Simulation summary

Compound; Case; Method; Result
isolated P⁰–Se⁰ atom pair; minimum-energy electronic state among those found; scalar-relativistic r²SCAN; "highest occupied orbital eigenvalue εH at 0.2 Å -4.31 eV; highest occupied orbital eigenvalue εH at 0.25 Å -3.59 eV; highest occupied orbital eigenvalue εH at 0.3 Å -4.15 eV; highest occupied orbital eigenvalue εH at 0.35 Å -3.93 eV; highest occupied orbital eigenvalue εH at 0.4 Å -3.55 eV; highest occupied orbital eigenvalue εH at 0.45 Å -3.34 eV"
isolated Br⁰–Y⁰ atom pair; minimum-energy electronic state among those found; scalar-relativistic r²SCAN; "highest occupied orbital eigenvalue εH at 0.3 Å -1.77 eV; highest occupied orbital eigenvalue εH at 0.35 Å -4.48 eV; highest occupied orbital eigenvalue εH at 0.4 Å -4.42 eV; highest occupied orbital eigenvalue εH at 0.45 Å -4.06 eV; highest occupied orbital eigenvalue εH at 0.5 Å -3.76 eV; highest occupied orbital eigenvalue εH at 0.6 Å -4.55 eV"
isolated Mg⁰–Ar⁰ atom pair; minimum-energy electronic state among those found; scalar-relativistic r²SCAN; "highest occupied orbital eigenvalue εH at 2.6 Å -4.26 eV; highest occupied orbital eigenvalue εH at 2.8 Å -4.40 eV; highest occupied orbital eigenvalue εH at 3 Å -4.52 eV; highest occupied orbital eigenvalue εH at 3.25 Å -4.63 eV; highest occupied orbital eigenvalue εH at 3.5 Å -4.70 eV; highest occupied orbital eigenvalue εH at 3.75 Å -4.75 eV"
isolated Cu⁰–La⁰ atom pair; minimum-energy electronic state among those found; scalar-relativistic r²SCAN; "highest occupied orbital eigenvalue εH at 1.3 Å -3.57 eV; highest occupied orbital eigenvalue εH at 1.4 Å -3.53 eV; highest occupied orbital eigenvalue εH at 1.5 Å -3.46 eV; highest occupied orbital eigenvalue εH at 1.6 Å -3.35 eV; highest occupied orbital eigenvalue εH at 1.8 Å -3.10 eV; highest occupied orbital eigenvalue εH at 2 Å -2.88 eV"
an isolated pair of neutral Co and Te atoms; lowest electronic state found; scalar-relativistic r²SCAN; "highest occupied orbital eigenvalue εH at 1.3 Å -5.26 eV; highest occupied orbital eigenvalue εH at 1.4 Å -5.46 eV; highest occupied orbital eigenvalue εH at 1.5 Å -5.63 eV; highest occupied orbital eigenvalue εH at 1.6 Å -5.57 eV; highest occupied orbital eigenvalue εH at 1.8 Å -5.56 eV; highest occupied orbital eigenvalue εH at 2 Å -5.51 eV"
isolated Fe⁰–La⁰ atom pair; minimum-energy electronic state among those found; scalar-relativistic r²SCAN; "highest occupied orbital eigenvalue εH at 0.7 Å -1.36 eV; highest occupied orbital eigenvalue εH at 0.8 Å -2.19 eV; highest occupied orbital eigenvalue εH at 0.9 Å -2.51 eV; highest occupied orbital eigenvalue εH at 1 Å -2.69 eV; highest occupied orbital eigenvalue εH at 1.1 Å -2.71 eV; highest occupied orbital eigenvalue εH at 1.2 Å -2.67 eV"
isolated Ge⁰–Ir⁰ atom pair; minimum-energy electronic state among those found; scalar-relativistic r²SCAN; "highest occupied orbital eigenvalue εH at 0.8 Å -3.63 eV; highest occupied orbital eigenvalue εH at 0.9 Å -3.89 eV; highest occupied orbital eigenvalue εH at 1 Å -3.90 eV; highest occupied orbital eigenvalue εH at 1.1 Å -3.66 eV; highest occupied orbital eigenvalue εH at 1.2 Å -4.53 eV; highest occupied orbital eigenvalue εH at 1.3 Å -4.84 eV"
isolated Cl⁰–Xe⁰ atom pair; minimum-energy electronic state among those found; scalar-relativistic r²SCAN; "highest occupied orbital eigenvalue εH at 0.25 Å -3.21 eV; highest occupied orbital eigenvalue εH at 0.3 Å -3.58 eV; highest occupied orbital eigenvalue εH at 0.35 Å -3.32 eV; highest occupied orbital eigenvalue εH at 0.4 Å -2.93 eV; highest occupied orbital eigenvalue εH at 0.45 Å -2.91 eV; highest occupied orbital eigenvalue εH at 0.5 Å -3.74 eV"
isolated Al⁰–Cu⁰ atom pair; minimum-energy electronic state among those found; scalar-relativistic r²SCAN; "highest occupied orbital eigenvalue εH at 1.1 Å -4.53 eV; highest occupied orbital eigenvalue εH at 1.2 Å -4.28 eV; highest occupied orbital eigenvalue εH at 1.3 Å -4.10 eV; highest occupied orbital eigenvalue εH at 1.4 Å -3.96 eV; highest occupied orbital eigenvalue εH at 1.5 Å -4.25 eV; highest occupied orbital eigenvalue εH at 1.6 Å -4.32 eV"
an isolated pair of neutral Se and Br atoms; lowest electronic state found; scalar-relativistic r²SCAN; highest occupied orbital eigenvalue εH at 2.2 Å -5.65 eV
an isolated pair of neutral Cr and Pb atoms; lowest electronic state found; scalar-relativistic r²SCAN; "highest occupied orbital eigenvalue εH at 2.2 Å -4.15 eV; highest occupied orbital eigenvalue εH at 2.4 Å -4.14 eV"
isolated Sc⁰–Cs⁰ atom pair; minimum-energy electronic state among those found; scalar-relativistic r²SCAN; "highest occupied orbital eigenvalue εH at 1.2 Å -3.96 eV; highest occupied orbital eigenvalue εH at 1.3 Å -3.34 eV; highest occupied orbital eigenvalue εH at 1.4 Å -3.23 eV; highest occupied orbital eigenvalue εH at 1.5 Å -2.81 eV; highest occupied orbital eigenvalue εH at 1.6 Å -2.69 eV; highest occupied orbital eigenvalue εH at 1.8 Å -2.78 eV"
isolated Al⁰–Sr⁰ atom pair; minimum-energy electronic state among those found; scalar-relativistic r²SCAN; "highest occupied orbital eigenvalue εH at 0.5 Å -2.24 eV; highest occupied orbital eigenvalue εH at 0.6 Å -3.99 eV; highest occupied orbital eigenvalue εH at 0.7 Å -3.57 eV; highest occupied orbital eigenvalue εH at 0.8 Å -3.41 eV; highest occupied orbital eigenvalue εH at 0.9 Å -3.38 eV; highest occupied orbital eigenvalue εH at 1 Å -3.59 eV"
isolated Li⁰–Bi⁰ atom pair; minimum-energy electronic state among those found; scalar-relativistic r²SCAN; "highest occupied orbital eigenvalue εH at 0.125 Å -7.60 eV; highest occupied orbital eigenvalue εH at 0.15 Å -7.52 eV; highest occupied orbital eigenvalue εH at 0.2 Å -7.49 eV; highest occupied orbital eigenvalue εH at 0.25 Å -7.40 eV; highest occupied orbital eigenvalue εH at 0.3 Å -7.20 eV; highest occupied orbital eigenvalue εH at 0.35 Å -7.01 eV"
isolated Ar⁰–Sn⁰ atom pair; minimum-energy electronic state among those found; scalar-relativistic r²SCAN; "highest occupied orbital eigenvalue εH at 1.2 Å -3.73 eV; highest occupied orbital eigenvalue εH at 1.3 Å -3.69 eV; highest occupied orbital eigenvalue εH at 1.4 Å -3.66 eV; highest occupied orbital eigenvalue εH at 1.5 Å -3.65 eV; highest occupied orbital eigenvalue εH at 1.6 Å -3.66 eV; highest occupied orbital eigenvalue εH at 1.8 Å -3.73 eV"
isolated Na⁰–Ca⁰ atom pair; minimum-energy electronic state among those found; scalar-relativistic r²SCAN; "highest occupied orbital eigenvalue εH at 0.125 Å -3.15 eV; highest occupied orbital eigenvalue εH at 0.15 Å -2.94 eV; highest occupied orbital eigenvalue εH at 0.2 Å -2.33 eV; highest occupied orbital eigenvalue εH at 0.25 Å -3.58 eV; highest occupied orbital eigenvalue εH at 0.3 Å -4.47 eV; highest occupied orbital eigenvalue εH at 0.35 Å -5.11 eV"